Calculated properties

formula; symmetry; method; remark; mixing energy relative to CsMgCuSe2 and CsMgAgSe2 in the Cmme structure [meV per atom]
Cs2Mg2CuAgSe4; #12; HSE06 hybrid DFT; doubtful: the cell and its end members may not have kept one structure; -0.839